Simulation summary

An In atom (neighbours O at 2.04, 2.14, 2.17 and 2.51 Å; H at 1.72 Å; nearest metal Zn at 3.09 Å; 1.72 Å from the defect) at an O vacancy holding one H (charge -1; as H on metal; the missing O was bonded to 2 In and 1 Zn; nearest metals In at 1.9 Å, Zn at 2.2 Å, In at 2.2 Å, Ga at 3.3 Å and Ga at 3.6 Å) in amorphous InGaZnO4 was studied in LAK ΔSCF on r2SCAN geometries (remark: not checked against measurements; a learned potential made the glass; it may ionize in a larger cell; metals trap two of the electrons, and in HSE06 such forms are almost never as stable as charge +1; includes a lasting rearrangement of the glass; without the cell's charged background, about 0.2 eV higher per unit of positive charge), where its In 3d XPS binding energy shift vs. the mean over In atoms in the defect-free film equals -0.35 eV.
(111) cleavage through a layer of substitutional Zn on Al sites in aluminum [Fm-3m, no. 225] (3.63 Zn per nm² or 1 per 4 primitive cells of the plane, neutral cell, cut between atomic planes 2.30 Å apart) was studied in r²SCAN (remark: not checked against measurements), where its ideal work of separation to form two relaxed surfaces equals 1.839 J/m^2.
The reaction O-MoCl4* + GeH4 → O-MoHCl3* + GeH3Cl (ligand swap with a co-reactant; following O-H* + MoCl5 → O-MoCl4* + HCl; the grafted Mo is bonded to one O of the surface) on alpha-cristobalite SiO2 (101) surface, single silanol coverage 4.9 /nm² (1.63 nm² cell) was studied in r2SCAN+rVV10, where its R(Mo-H) in the transition-state geometry, new bond equals 1.77 angstrom, its R(Ge-Cl) in the transition-state geometry, new bond equals 2.54 angstrom, its transition-state interatomic distance of the H–Ge bond broken in the reaction equals 1.76 angstrom, its transition-state interatomic distance of the Mo–Cl bond broken in the reaction equals 2.55 angstrom and its lower bound on the TS imaginary frequency equals 168 cm^-1.
Within DD-r2SCAN, Sr substituting for Ga in wurtzite gallium nitride [P63mc, no. 186] (net spin 2 μB at charge +1 and 1 μB at charge 0) is found to have a donor level (+1/0) above Ev of 0.56 eV and a donor level (+1/0) below Ec of 3.13 eV.
The reaction Si-CH3 + H2O → Si-OH + CH4 of one molecule with one Si-CH3 bond in methylated silica glass (SiCOH) with three Si atoms per methyl group (simulation cell Si30C10O55H30) (at one 1.83 Å bond picked as typical, with the attacked Si bonded to 3 O and 1 C, and the leaving C to 3 H and 1 Si at angles of 110°, 111° and 111° to the bond) was studied in r2SCAN+rVV10 (remark: this method missed its lab check on reaction energies; the glass is a bond-switching model), where its ΔrG at 25 °C and gas partial pressures of 1 bar each, with the by-product released as a gas equals -1.11 eV, its ΔrG at 400 °C and gas partial pressures of 1 bar each, with the by-product released as a gas equals -1.05 eV and its ΔrG at 900 °C and gas partial pressures of 1 bar each, with the by-product released as a gas equals -0.95 eV.
Within harmonic transition-state theory on r2SCAN+rVV10//rev-vdW-DF2, the formation of SiCl3* and an adsorbed hydrogen atom from SiHCl3* on silicon-terminated C49-type TiSi2(021) (Miller indices for a < c < b) (remark: the same calculation in rev-vdW-DF2 missed its lab check on barriers) is found to have a log10 kf(200 °C) in s⁻¹ of 10.0, a log10 kf(300 °C) in s⁻¹ of 10.3, a log10 kf(400 °C) in s⁻¹ of 10.6, a log10 of the reverse rate constant in s⁻¹ at 300 °C, per site at unit coverages of 1.6 and a log10 of the reactive sticking probability at 300 °C of -2.9.
Within r²SCAN, the surface monovacancy on fcc Ir(331) (ideal cut) (remark: not checked against measurements) is found to have an effective attempt frequency ν* (Vineyard) for migration along [-110] of 40 THz and a magnitude of the imaginary frequency at the saddle point, along [-110] of 0.8 THz.
Within HSE06, an O vacancy with added N near the interface of amorphous Al2O3 on bixbyite In2O3(001) (1.2 Å into the amorphous Al2O3 from interface 1) (remark: one site in one model) is found to have a total spin moment in charge state +2 of 1 μ_B, a shortest bond length of the N atom, to O, charge state +2 of 1.375 angstrom, an IAO charge of the N atom, charge state +2 of -0.29 e and a highest Hirshfeld atomic spin density, on N, q = +2 of 0.70 μ_B.
Within r2SCAN+rVV10//PBE0-D3(BJ), the gas-phase reaction CF3CHCHC(CF3)O → CF2CCHC(CF3)O + HF (remark: the same calculation in ωB97M-V missed its lab check on main-group barriers) is found to have an activation enthalpy at 298 K (one step) of 289.1 kJ/mol.
an adlayer of atomic H on Al/Sc-terminated Al3Sc(111) (1.16 nm² cell) was studied in RPBE//rev-vdW-DF2 (remark: not checked against measurements), where its mean formation energy per adsorbate at 0.9 per nm², against H2(g) equals -0.30 eV, its mean formation energy per adsorbate at 3.4 per nm², against H2(g) equals -0.27 eV, its mean formation energy per adsorbate at 6.9 per nm², against H2(g) equals -0.21 eV, its mean formation energy per adsorbate at 10.3 per nm², against H2(g) equals -0.14 eV, its mean formation energy per adsorbate at 13.8 per nm², against H2(g) equals -0.08 eV and its mean formation energy per adsorbate at 17.2 per nm², against H2(g) equals 0.03 eV.
Within PBEsol, an atomic O adsorbate on the (111)-oriented surface of nickel [Fm-3m, no. 225] (unreconstructed, with the A step (close-packed, with a square microfacet), on the vicinal (557) surface with terraces 12.0 Å wide, one O per 7.3 Å of step, with O at the step, in an fcc hollow, bonded to 1 Ni of the terrace and 2 Ni of the step's foot) is found to have a z − z(unrelaxed step edge) of -0.77 angstrom, a lateral offset from the unrelaxed step edge toward the lower terrace of 2.17 angstrom and a closest O-Ni contact of 1.83 angstrom.
Within transition-state theory on CCSD(T)//PBE0-D3(BJ), the gas-phase reaction In(OEt)3 → InH(OEt)2 + MeCHO (remark: not checked against measurements) is found to have a log10(k∞/s⁻¹) at 200 °C of -1.5, a log10(k∞/s⁻¹) at 300 °C of 1.1 and a log10(k∞/s⁻¹) at 400 °C of 3.0.
Within LDA on r2SCAN+rVV10 geometries, an isolated slab with 6 metal-atom layers built from bulk ferroelectric Pca21 ZrO2 in the (001) orientation (polar axis c, with 2 × (O replaced by 2 F) on each face per 27 Å² cell, faces named by its polarization as cut) (remark: not checked against measurements; the film left that phase as it relaxed, and what it became depends on the search) is found to have an area-normalized excess energy ΔE/2A (average of both faces, relative to the crystal and free HF and H2O at 0 K) of -1.577 J/m^2, an E_form referenced to monoclinic P21/c bulk and free molecular HF and H2O at 0 K of -397.8 meV per cation and a vacuum level offset ΔE_vac (positive polar face minus negative polar face) of 0.00 eV.
The reaction GeH4(g) + Cl* → GeH3* + HCl(g) (exchange with a surface group; the two bonds swap partners) at a surface Si atom on Si(001)-2x1:Cl (2.36 nm² cell) was studied in ωB97M-V//r2SCAN+rVV10 with a CCSD(T) cluster correction (remark: not checked against measurements), where its adsorption energy before reaction, E(adsorbed) − E(separated) equals -0.15 eV, its energy of reaction between isolated reactants and isolated products equals 0.37 eV and its reaction energy to the adsorbed product state, referenced to the separated reactants, before desorption equals 0.50 eV.
Within ωB97M-V//ωB97X-D3(BJ), gas-phase CF3⁺ formation via e⁻ + P(CF3)3 → P(CF3)2 + CF3⁺ + 2e⁻ (remark: not checked against measurements) is found to have a thermodynamic threshold (T = 0 K) of 11.96 eV.
an isolated neutral Te–Re atom pair (lowest electronic state found, relative to the separate atoms) was studied in scalar-relativistic CCSD(T) (remark: not checked against measurements), where its interatomic potential energy U(r) at r = 0.4 Å equals 8446.8 eV.
Within detailed balance with unit sticking on optB88-vdW//rev-vdW-DF2, SiH4* on Si-terminated IrSi(011) (setting with b < a < c) (remark: the same calculation in rev-vdW-DF2 missed its lab check on binding energies; some starts fell apart, so it may be short-lived) is found to have a log10 of the rate constant for desorption in s⁻¹ at 200 °C of 11.2, a log10 of the rate constant for desorption in s⁻¹ at 300 °C of 11.6 and a log10 of the rate constant for desorption in s⁻¹ at 400 °C of 11.8.
the gas-phase reaction TaCl4(NHiPr) → TaCl4(NH2) + propene was studied in PBE0-D3(BJ) (remark: not checked against measurements), where its reaction enthalpy at 298 K equals 86.1 kJ/mol and its entropy change of the reaction at 298 K and 1 bar equals 169 J/(mol K).
Within r2SCAN ΔSCF on r2SCAN+rVV10 geometries, an O atom (bonded to S, and to Rh of the surface) of intact adsorbed SO2 on bare Rh(111) surface (coverage 1.01 per nm²) is found to have an O 1s core-level binding energy relative to EF (calibrated against one experimental peak) of 530.14 eV.
Ir on Ga's site in beta-Ga2O3 [C2/m] (on the 4i site with 6 O neighbours at a mean 2.00 Å) was studied in r²SCAN, where its Bader charge of the Ir atom in charge state +2 equals 2.07 e, its Bader charge of the Ir atom in charge state +1 equals 1.81 e and its Bader charge of the Ir atom in charge state 0 equals 1.45 e.
Within rev-vdW-DF2//r2SCAN+rVV10, the reaction 2 SiC4H11O3* → SiC4H10O3* + C4H10 + SiH2O3* at a full inhibitor layer of butyltrihydroxysilane (bound by Si(nBu)(OH)3 → SiC4H11O3* + ½ H2; 5.4 per nm²) on pristine W(110) (1.48 nm² cell) (remark: r2SCAN+rVV10 missed its lab check on layers' densities and losses; other bonds change too; the products may lie far above their lowest places) is found to have a reaction energy to the adsorbed products of -0.32 eV.
A substrate-free layer, 1.82 nm thick, parallel to the (111) plane of AlIr [Pm-3m, no. 221] (21 atomic layers, both faces Al-terminated) was studied in RPBE on rescaled r2SCAN geometries (remark: this method missed its lab check on elements' work functions), where its WF equals 4.59 eV.
an isolated pair of neutral Co and Ru atoms (lowest electronic state found, relative to the separate atoms) was studied in scalar-relativistic PBE0 (remark: not checked against measurements), where its interatomic potential energy U(r) at r = 0.3 Å equals 7658.8 eV, its interatomic potential energy U(r) at r = 0.35 Å equals 5139.8 eV, its interatomic potential energy U(r) at r = 0.4 Å equals 3567.9 eV, its interatomic potential energy U(r) at r = 0.45 Å equals 2542.9 eV, its interatomic potential energy U(r) at r = 0.5 Å equals 1864.3 eV and its interatomic potential energy U(r) at r = 0.6 Å equals 1006.7 eV.
Within TASK on r2SCAN geometries, the CTB on (111) in zinc selenide [F-43m, no. 216] (a rotation twin, under 2% compressive biaxial strain in the plane, repeated every 36 Å) (remark: not checked against measurements) is found to have a calculated bandgap of the fault-free crystal of 2.950 eV.
the fourth intermediate in the aqueous cleavage of the Si-O bond of Si(OSiH3)F2-OSiH3 (a cluster model of SiO2) by NH2OH (by its O) (3 further explicit waters, etchant at 1 mol/L, associative path; at this point: adduct) was studied in ωB97M-V/SMD//B3LYP-D4, where its WBI(Si–O_leaving) equals 0.34, its IAO charge on the central Si atom equals 1.89 e and its IAO partial charge of the leaving oxygen atom equals -0.84 e.
Within HSE06-D3(BJ)//r2SCAN+rVV10 with a CCSD(T) cluster correction, the reaction H(g) + H* → H2(g) (abstraction by a radical) at a surface Ge atom on Ge(110) surface covered with adsorbed hydrogen (1.36 nm² cell) (remark: not checked against measurements) is found to have an energy of reaction between isolated reactants and isolated products of -1.43 eV, a reaction energy to the adsorbed product state, referenced to the separated reactants, before desorption of -1.47 eV and a product desorption energy of 0.04 eV.
Within optB88-vdW//r2SCAN+rVV10, tetrakis(ethylmethylamido)hafnium adsorbed on a full inhibitor layer of acetylacetone (enol) (bound by Hacac → C5H7O2* + ½ H2; 2.5 per nm²), less one molecule per cell, on pristine Ru(0001) (1.57 nm² cell) (remark: not checked against measurements) is found to have an E_ads of the molecule (negative = bound) of -1.46 eV.
fcc Rh(111) surface covered by a thin Ta layer quenched from the melt (layer of 26 atoms per nm², mean of 2 samples, 100 Å² surface cell) was studied in PBEsol + Boltzmann transport (remark: the same calculation in r2SCAN missed its lab check; a learned potential made the layer; so thin a layer can crystallize, which makes the result depend on the cell; the samples are probably one ordered structure), where its non-specularity 1 − p of electron scattering (0 if specular) equals 0.789 and its Δρ·d per surface, thick-film limit equals 4.12 μΩ cm nm.
Within LAK ΔSCF on r2SCAN geometries, a Zn atom (neighbours O at 1.92, 1.94 and 2.14 Å; H at 1.68 Å; nearest metal Zn at 3.05 Å; 1.68 Å from the defect) at an O vacancy holding one H (charge +1; as H on metal; the missing O was bonded to 2 Ga and 2 Zn; nearest metals Zn at 1.8 Å, Zn at 2.0 Å, Ga at 2.5 Å, Zn at 3.0 Å and Ga at 3.0 Å) in gallium zinc oxide (amorphous, 1 Ga per 1 Zn) (remark: not checked against measurements; a learned potential made the glass; without the cell's charged background, about 0.2 eV higher per unit of positive charge) is found to have a Zn 2p XPS binding energy shift vs. the mean over Zn atoms in the defect-free film of 0.01 eV.
Within r2SCAN+rVV10, Hf0.5Zr0.5O2 in the polar orthorhombic Pca2_1 structure with Gd replacing 6.25% and Ti replacing 3.12% of the cations, charge-balanced by vacancies on 1.56% of the O sites (stress-free, one quasi-random Zr15Hf14Gd2TiO63 cell, uniform polarization reversal through the tetragonal structure) is found to have a mean distance moved by the anions relative to the cations of 0.525 angstrom and a path-averaged Z* per anion of -1.96 e.
a tetragonal PbTiO3(001) film (space group P4mm) between two short-circuited SrO-terminated SrRuO3(001) electrodes (17 cation planes thick, ending in TiO2, cubic perovskite SrRuO3 strained to fit the film, abrupt single-domain model, with Zr in place of all the outermost cations at its top interface, polarized toward the top interface, at the interface that the polarization points away from) was studied in r2SCAN+rVV10 (remark: not checked against measurements), where its surface density of contacts between the film's Ti and the electrode's O equals 6.6 per nm², its smallest interatomic separation between film-side Ti and electrode-side O equals 2.20 angstrom, its average Ti(film)–O(electrode) contact distance equals 2.20 angstrom, its surface density of contacts between the film's O and the electrode's Sr equals 26.6 per nm², its smallest interatomic separation between film-side O and electrode-side Sr equals 2.58 angstrom and its average O(film)–Sr(electrode) contact distance equals 2.58 angstrom.
Within HSE06 (relaxed in HSE06) + transition-state theory with r2SCAN prefactors, an O vacancy in amorphous In-Ga-Zn oxide (In:Ga:Zn = 4:2:3) (mean over samples) (remark: a learned potential made the glass; not checked against measurements) is found to have a log10 of the defect diffusion coefficient in cm²/s for charge state +2 at 100 °C of -19.9, a log10 of the defect diffusion coefficient in cm²/s for charge state +2 at 200 °C of -15.8, a log10 of the defect diffusion coefficient in cm²/s for charge state +2 at 300 °C of -13.2 and a log10 of the defect diffusion coefficient in cm²/s for charge state +2 at 400 °C of -11.4.